crystal	space group	case	method	remark	result
free-standing wurtzite (P6_3mc) AlN(0001) slab with 7 cation layers	-	2×2 periodicity with 3 × (OH⁻ on the positive-polarization face + H⁺ on the negative-polarization face), Y_Al doping of 1 per 33 Å² cell in the outermost cation layer at the negative-polarization face	r2SCAN+rVV10	not checked against measurements; includes a lasting rearrangement of the host	dopant-induced mean bond-vector change of cation layer 1 (layers counted from the polarization's positive face) 0.00 Å; dopant-induced mean bond-vector change of cation layer 2 (layers counted from the polarization's positive face) 0.00 Å; dopant-induced mean bond-vector change of cation layer 3 (layers counted from the polarization's positive face) 0.00 Å; dopant-induced mean bond-vector change of cation layer 4 (layers counted from the polarization's positive face) 0.00 Å; dopant-induced mean bond-vector change of cation layer 5 (layers counted from the polarization's positive face) 0.01 Å; dopant-induced mean bond-vector change of cation layer 6 (layers counted from the polarization's positive face) 0.05 Å
beta-Si$_3$N$_4$ (0001) surface, 6.0 NH$_2$/nm² + 6.0 NH/nm²	-	reaction N-H* + Ni(iPr-amd)2 → N-Ni(iPr-amd)* + HiPr-amd (first ligand exchange; iPr-amd = N,N'-diisopropylacetamidinato), 1.50 nm² slab cell	RPBE//r2SCAN+rVV10	not checked against measurements; its electronic state is in doubt	reaction energy from separated reactants to separated products 1.13 eV; desorption energy of the gas-phase product -1.33 eV
amorphous multicomponent oxide with In, Ga and Zn cations in a mole ratio of 2:1:2	-	O atom (bonded to 2 In and 2 Ga; 2.47 Å from the defect) at an O vacancy with one H 3.5 Å away (charge -1; as H on metal; the missing O was bonded to 2 In and 1 Zn; the metals nearest to the vacant site are In at 1.6 Å, Zn at 1.7 Å, Zn at 1.8 Å, In at 3.6 Å and Zn at 4.0 Å)	r²SCAN	not checked against measurements; a learned potential made the glass; metals trap two of the electrons, and in HSE06 such forms are almost never as stable as charge +1; without the cell's charged background, about 0.2 eV higher per unit of positive charge; with the core hole its sign may differ	initial-state O 1s core-level binding energy shift relative to the O average in the defect-free film 0.63 eV; initial-state contribution to the O 1s binding energy shift, referenced to the same atom with no defect present -0.16 eV
Al7BN8	Cm	Pd on B's site, an ordered alloy, with the pure elements as reservoirs	HSE	a hybrid suits this metal reservoir poorly; not checked against measurements	energy of defect formation with the Fermi level at the gap centre 3.46 eV; favoured charge state with the Fermi energy at the middle of the band gap -1 e; energy of formation for net charge +1 with the electron chemical potential at the VBM 3.20 eV; energy of formation for net charge 0 with the electron chemical potential at the VBM 4.16 eV; energy of formation for net charge -1 with the electron chemical potential at the VBM 5.99 eV; energy of formation for net charge -2 with the electron chemical potential at the VBM 8.75 eV
diamond cubic Si	Fd-3m	(S$_{Si}$ + Au$_{Si}$) complex, charge 0, spin 1/2, about Cs symmetry, nucleus: Si with 4 Si at 2.35 to 2.36 Å, 5.86 Å from the atom with the most spin, mean of 2 alike	DD-PBE0 on HSE06 geometries	-	Voronoi spin population of the atom 0.015 electrons
amorphous ternary oxide containing gallium and zinc in a mole ratio of 1 to 2	-	O atom (bonded to 2 Ga and 1 Zn; 3.01 Å from the defect) at interstitial H (charge -1; as H on metal; nearest metals Zn at 1.6 Å, Zn at 1.8 Å, Ga at 3.2 Å, Ga at 3.4 Å and Zn at 3.5 Å)	r²SCAN	not checked against measurements; a learned potential made the glass; usually not the lowest form at this charge; includes a lasting rearrangement of the glass; without the cell's charged background, about 0.2 eV higher per unit of positive charge; with the core hole its sign may differ	initial-state O 1s core-level binding energy shift relative to the O average in the defect-free film 0.02 eV; initial-state contribution to the O 1s binding energy shift, referenced to the same atom with no defect present -0.01 eV
α-cristobalite SiO$_2$(101) with 4.9 Q³ silanols/nm²	-	C atom (in C8H8O2Ru; bonded to O and Ru; one of 2 alike) of the adsorbed product of the step Ru(chd)(CO)3 → Ru(chd)(CO)2* + CO (chd = 1,3-cyclohexadiene), 0.61 nm⁻² coverage	r2SCAN ΔSCF on r2SCAN+rVV10 geometries	not checked against measurements; the product may have lower forms	initial-state part of the C 1s shift (relative to C bonded to O and Ru in gaseous Ru(chd)(CO)3) -0.20 eV
alpha-Al2O3	R-3c	Os on Al's site, charge 0, spin 1/2, about C3 symmetry, nucleus: O with 3 Al at 1.84 to 2.03 Å and 1 Os at 2.04 Å, 2.04 Å from the atom with the most spin, mean of 3 alike	DD-PBE0 on HSE06 geometries	-	isotropic hyperfine interaction with the oxygen-17 nucleus -1.93 MHz; axial component of the ¹⁷O hyperfine tensor, (A∥ − A$_{iso}$)/2 -4.48 MHz; ¹⁷O NQCC 3.06 MHz; Voronoi spin population of the atom 0.028 electrons
clean Al(111)	-	etch step CH3Cl(g) → CH3 (on 1 Al) + Cl (on 1 Al) (CH3Cl breaking its C-Cl bond), lateral cell area of 1.10 nm²	transition-state theory on rev-vdW-DF2//r2SCAN+rVV10	not checked against measurements	common logarithm of the reaction frequency per free site in s⁻¹ at 25 °C, gas supplied at 1 Torr -1.8; common logarithm of the reaction frequency per free site in s⁻¹ at 250 °C, gas supplied at 1 Torr 0.7; common logarithm of the reaction frequency per free site in s⁻¹ at 600 °C, gas supplied at 1 Torr 2.2; log10 of the first-order rate constant in s⁻¹ for reaction of the adsorbed reactant at 25 °C 4.3; log10 of the first-order rate constant in s⁻¹ for reaction of the adsorbed reactant at 250 °C 8.1; log10 of the first-order rate constant in s⁻¹ for reaction of the adsorbed reactant at 600 °C 10.3
WOCl$_4$ on Si-terminated tetragonal WSi$_2$(112) with 14.5 preadsorbed Si atoms/nm²	-	simulation cell of 1.24 nm² in the surface plane	rev-vdW-DF2	the surface itself rearranges; the layer rearranges into a lower form than its reference; the search may have missed a lower arrangement of the layer	shortest W–Si bond length between adsorbate and surface 2.56 Å; shortest Cl–Si bond length between adsorbate and surface 2.23 Å; shortest O–Si bond length between adsorbate and surface 1.66 Å; longest W–Cl bond in the adsorbed species 2.64 Å; length of the W–O bond in the adsorbed state 1.97 Å
ζ-Nb$_2$O$_5$	-	Hf$_{Nb}$ defect	DD-RSH-CAM	a charge may not be stable; this method missed its lab check on levels	classical barrier for electron capture by multiphonon emission at a center of charge 0 0.31 eV
boundary diffusion of N along the commensurate (coincidence) Ir(111)/3C-SiC(111) interface, Si termination	-	commensurate 4:3 interface supercell, rotated 30°, SiC strained 1.9%/1.9%	RPBE	the same calculation in r2SCAN missed its lab check; an idealized interface	energy of substitutional N relative to the lowest-energy N configuration there 0.81 eV; energy of N in the interstitial position above its ground-state configuration there 0.00 eV
Si$_2$H$_6$(ads) on Ru(0001) at a preadsorbed hfac coverage of 1.3 nm⁻²	-	1.59 nm² cell, hfac: hexafluoroacetylacetonate	RPBE//rev-vdW-DF2	the same calculation in rev-vdW-DF2 missed its lab check on clean surfaces; an adsorbed state may be short-lived; only a state on top of the layer, and a chemisorbed one may have been missed; it may split as it lands	E$_{ad}$ (negative = bound) 0.18 eV
Si–N bond cleavage by aqueous OH⁻ in the silicon nitride cluster model Si(NH$_2$)$_2$F-NHSiH$_3$	-	6 additional explicit water molecules, 1 M etchant, associative mechanism	ωB97M-V/C-PCM//B3LYP-D4	this method missed its lab check; in ωB97M-V/SMD it lies below a neighboring minimum, so is no barrier from that side	Gibbs free energy of TS3 (Si-N bond cleavage and H transfer) relative to the separated reactants at 25 °C 24.9 kJ mol⁻¹
monoclinic ZrO$_2$	-	(N$_{O}$ + Ca$_{Zr}$) complex, charge +2, spin 1/2, on the O site with 3 Zr at a mean 2.09 Å, about C1 symmetry, nucleus: O with 4 Zr at 2.11 to 2.29 Å, 2.56 Å from the atom with the most spin	HSE	-	¹⁷O HFC principal value A$_{ii}$ (lowest in magnitude) -6.08 MHz; ¹⁷O HFC principal value A$_{ii}$ (second largest in magnitude) -6.13 MHz; ¹⁷O HFC principal value A$_{ii}$ (greatest in magnitude) -14.6 MHz; core spin-polarisation contribution to A$_{iso}$(¹⁷O) 1.96 MHz
Ta$_4$N$_5$	I4/m	migration of the iridium interstitial	PBEsol on r2SCAN geometries	not checked against measurements	activation energy for migration in the [001] direction 4.83 eV; upper-bound activation energy for migration in three dimensions 4.87 eV; highest saddle-point energy along the Ir diffusion path relative to bulk Ir 9.16 eV
Al(CH3CH(CH2)CH3)(iPr-amd) adsorbed on Al-terminated Ni2Al3(10-11)	-	iPr-amd: N,N'-diisopropylacetamidinate	RPBE//rev-vdW-DF2	the same calculation in rev-vdW-DF2 missed its lab check	energy of formation from Al(s), CH$_4$(g), NH$_3$(g) and H$_2$(g) 10.74 eV
Pr-substituted polar orthorhombic Hf$_{0.5}$Zr$_{0.5}$O$_2$ with Pr on 6.25% of cation sites and 1.56% of the O sites vacant to compensate it	-	fully relaxed, single Hf$_{15}$Zr$_{15}$Pr$_2$O$_{63}$ SQS	HSE06 on r2SCAN+rVV10 geometries	not checked against measurements; 4f levels left out	calculated band-gap energy (counting any defect levels) 4.93 eV
glassy GeO$_2$	-	one HF molecule, at the bottleneck of one simulation cell, centered 1.33 Å from the nearest atom of the unperturbed glass, shortest guest–host contact H···O 1.31 Å	rev-vdW-DF2 on r2SCAN+rVV10 geometries	not checked against measurements; a learned potential made the glass; the gas reacts beyond the saddle; one of the path's saddles is unconfirmed, so the barrier may be too low	permeation activation energy E$_P$ (maximum along the most favorable pathway through the glass, measured from the free gas) 0.31 eV; bottleneck energy of the easiest diffusion path through the glass, relative to the most stable site 0.84 eV
GaN(0001), with three Cl for every four top Ga atoms	-	etch step *GaCl + *N + HF(g) + H2O(g) → *GaCl-F + *N-H + H2O(g), where F is shared with Ga and Ga (HF splitting its H-F bond over GaCl and N, with H2O as the proton's relay), at a site where one N atom starts bonded to Ga at 1.93, Ga at 1.94, Ga at 1.95, Ga at 1.98 Å, 1.05 nm² cell	RPBE//r2SCAN+rVV10	not checked against measurements; a higher saddle may lie on the way; other bonds change too; the polar slab has an unscreened field; the product isn't quite the equation's; the saddle covers only a later part of the step; the saddle covers only part of the step	reverse reaction barrier with the products still adsorbed 1.01 eV
the reaction CH3CHOH* → CH2CHOH* + H* on Pt(111)	-	-	r2SCAN+rVV10//rev-vdW-DF2	not checked against measurements	ΔE$_r$ (each adsorbed species calculated separately) -0.30 eV
bond cleavage in (CH$_3$)$_3$CNH$_2$* yielding (CH$_3$)$_3$CNH* and H* on the (110) facet of Mo after preadsorption of 2.3 C5H4Et per nm²	-	simulation cell of 1.75 nm² in the surface plane	r2SCAN+rVV10//rev-vdW-DF2	the same calculation in rev-vdW-DF2 missed its lab check on clean surfaces' barriers	activation energy from the adsorbed reactant 0.77 eV
amorphous ternary oxide containing indium and zinc in a mole ratio of 5 to 1	-	O atom (bonded to 3 In at 2.08 to 2.14 Å), non-defective cell, melt-quench realization 6	r²SCAN	such values missed their lab check; a learned potential made the glass	¹⁷O quadrupole coupling constant (C_Q) 5.63 MHz; asymmetry parameter of the nuclear quadrupole interaction 0.29
BaTiO$_3$/CaTiO$_3$ superlattice (perovskite structure, (001) orientation)	-	1 and 1 cation planes in turn, stress-free, space group Pmm2, pseudocubic axes a ≤ b, single domain at 0 K and fixed strain	GGA-PBEsol	the same calculation in r2SCAN+rVV10 missed its lab check; the cell is polar, so this may be a frozen ferroelectric's response; its symmetry isn't settled	average static dielectric constant 78.3; cross-plane static dielectric constant κ 110; static κ along the a axis 101; static ε$_r$ along b 24.0; zero-frequency relative permittivity for E ∥ c 110